1. tetragonal Ba3TiO5 (I4/mcm): r²SCAN volume 17.7 Å³ per atom
2. monoclinic TlY2BiTa2O12 (P2/c): r²SCAN volume 12.8 Å³ per atom
3. TiNb2V9B8C4 (Cmmm): r²SCAN volume 9.6 Å³ per atom
4. tetragonal Sr5Cd3Sb3F7 (P4/nmm): r²SCAN+rVV10 volume 20.9 Å³ per atom